Crystal  Space group  Case  Functional  Remark  Theoretical largest gap near EF [eV]  Theoretical gap between the highest occupied and lowest unoccupied levels [eV]  experiment
cubic perovskite strontium titanate  -  neutral point defect V_Ti, 40-atom cell  GGA-PBEsol  doubtful: the moment doesn't fit the electron count, so bands are partly filled on this k-mesh  1.637  0.000  undoped SrTiO3 (Pm-3m): band gap 3.2 eV (298 K)
1T-hafnium diselenide  -  point defect Zr_Hf, 1 in 9  GGA-PBE  -  0.329  0.329  undoped HfSe2 (P-3m1): band gap 1.13 eV
Al4PAs2Sb  Pmm2  -  GGA-PBE  -  0.721  0.721  -
GaN  Cmc21  Zn substituting for Ga, under -1.2% of biaxial strain in the (11-20) plane, 1 in 16  r²SCAN  -  2.488  0.000  undoped GaN (hexagonal): band gap 3.4 eV (298 K, direct, approximate)